DFT results

formula & symmetry & method & remark & result \\
\hline
FeHf2N5Zr & Pbam & r2SCAN meta-GGA & - & maximum atomic magnetic moment μ_max 2.93 Bohr magnetons; saturation magnetization 0.00 T; absolute spin polarisation at the Fermi level 0.00 %; energy gain of the FM state over the most stable alternative spin configuration -8 meV per magnetic atom \\
Co6GeIn3Rh2Ti4 & R-3m & r2SCAN meta-GGA & the magnetic order is undecided & maximum atomic magnetic moment μ_max 1.40 Bohr magnetons; saturation magnetization 0.00 T; absolute spin polarisation at the Fermi level 0.00 %; energy gain of the FM state over the most stable alternative spin configuration -2 meV per magnetic atom \\
Co3Ga2 & I4/mmm & r2SCAN meta-GGA & the magnetic order is undecided & maximum atomic magnetic moment μ_max 1.76 Bohr magnetons; saturation magnetization 0.55 T; absolute spin polarisation at the Fermi level 60 %; energy gain of the FM state over the most stable alternative spin configuration -3 meV per magnetic atom \\
Mn2Si3O8 & P2221 & r2SCAN meta-GGA & - & maximum atomic magnetic moment μ_max 3.95 Bohr magnetons; saturation magnetization 0.00 T; energy gain of the FM state over the most stable alternative spin configuration -224 meV per magnetic atom \\
CFe2Mo3 & P4_132 & r2SCAN meta-GGA & - & maximum atomic magnetic moment μ_max 2.82 Bohr magnetons; saturation magnetization 0.79 T; absolute spin polarisation at the Fermi level 39 %; energy gain of the FM state over the most stable alternative spin configuration 26 meV per magnetic atom \\
O7RuTa2 & Pmmm & r2SCAN+rVV10 & - & maximum atomic magnetic moment μ_max 0.61 Bohr magnetons; saturation magnetization 0.00 T; energy gain of the FM state over the most stable alternative spin configuration -70 meV per magnetic atom \\
Cu2FeMnO4 & P-1 & r2SCAN+U & - & maximum atomic magnetic moment μ_max 3.97 Bohr magnetons; saturation magnetization 0.00 T; energy gain of the FM state over the most stable alternative spin configuration -29 meV per magnetic atom \\
Fe2Ga2O8V & Cm & r2SCAN+U & - & maximum atomic magnetic moment μ_max 3.95 Bohr magnetons; saturation magnetization 0.00 T; energy gain of the FM state over the most stable alternative spin configuration -101 meV per magnetic atom \\
BCo6Ir2 & P4_2/m & r2SCAN meta-GGA & - & maximum atomic magnetic moment μ_max 2.10 Bohr magnetons; saturation magnetization 1.44 T; absolute spin polarisation at the Fermi level 60 %; energy gain of the FM state over the most stable alternative spin configuration 70 meV per magnetic atom \\
CrNbRuSe6 & C2/m & r2SCAN+rVV10 & the magnetic order is undecided & maximum atomic magnetic moment μ_max 2.67 Bohr magnetons; saturation magnetization 0.14 T; absolute spin polarisation at the Fermi level 37 %; energy gain of the FM state over the most stable alternative spin configuration 0.0 meV per magnetic atom \\
Cr2PoTe2 & P-1 & r2SCAN meta-GGA & - & maximum atomic magnetic moment μ_max 3.44 Bohr magnetons; saturation magnetization 0.53 T; absolute spin polarisation at the Fermi level 68 %; energy gain of the FM state over the most stable alternative spin configuration 38.3 meV per magnetic atom \\
Ni2O5Sn & Cc & r2SCAN+U+rVV10 & - & maximum atomic magnetic moment μ_max 1.53 Bohr magnetons; saturation magnetization 0.00 T; absolute spin polarisation at the Fermi level 0.00 %; energy gain of the FM state over the most stable alternative spin configuration -7 meV per magnetic atom \\